{"compound": "tetragonal O4TiV", "space_group": "I-4m2, No. 119", "system": "+2.4% axial strain in the [001] direction", "method": "GGA-PBE", "length of lattice vector a [Å]": 3.740, "c [Å]": 9.796, "calculated density [g/cm³]": 3.945, "⟨dNN⟩ [Å]": 1.923, "shortest O–X distance (X in the first shell) [Å]": 1.915, "distance from O to its farthest first-shell neighbor [Å]": 2.039}
{"compound": "orthorhombic HfO4Si", "space_group": "Pmmm, No. 47", "system": "under 5 GPa pressure", "method": "r²SCAN", "length of lattice vector a [Å]": 2.943, "b lattice parameter [Å]": 6.356, "c [Å]": 6.491, "calculated density [g/cm³]": 7.401, "⟨dNN⟩ [Å]": 1.874, "experiment": "HfO4Si (tetragonal, I41/amd) at ambient pressure: density 7 g/cm³ (298 K)"}